{"compound": "amorphous InGaZnO4 (cooled at 3 K/ps)", "system": "In atom (bonded to 6 O; 3.38 Å from the defect) at interstitial H (charge -1; as H on metal; nearest metals Zn at 1.8 Å, In at 1.9 Å, Zn at 2.5 Å, In at 3.4 Å and Zn at 3.5 Å)", "method": "DFT (r2SCAN)", "remark": "not checked against measurements; a learned potential made the glass; usually not the lowest form at this charge; includes a lasting rearrangement of the glass; without the cell's charged background, about 0.2 eV higher per unit of positive charge; with the core hole its sign may differ", "In 1s XPS binding energy shift (initial-state approximation) referenced to the mean of all In sites in the defect-free film [eV]": 0.08, "initial-state In 1s core-level binding energy shift relative to the same atom in the defect-free structure [eV]": -0.08}